First-principles data

| Crystal | Symmetry | Case | Functional | Remark | Result |
|---|---|---|---|---|---|
| baddeleyite-type hafnium dioxide | - | vacancy-lanthanum pair (V_O–La_Hf), on the O site with 3 Hf neighbours at a mean 2.08 Å, net spin 0 μB at charge +1 and 1 μB at charge 0 | HSE | such energies were too low in their lab check | Eem^vert (e⁻ capture, initial q = +1) 0.49 eV; E_abs for electron photoemission to the conduction band from q = 0 (vertical) 2.98 eV |
| β-trisilicon tetranitride | P63/m, no. 176 | silicon vacancy, net spin 1 μB at charge -3 and 0 μB at charge -4 | DD-r2SCAN | an unsure charge correction; such values missed their lab check | Eem^vert (e⁻ capture, initial q = -3) 2.05 eV; E_abs for electron photoemission to the conduction band from q = -4 (vertical) 3.84 eV; vertical emission energy for radiative hole capture at charge state -4 3.11 eV; vertical photoionisation energy for hole release from charge state -3 4.90 eV |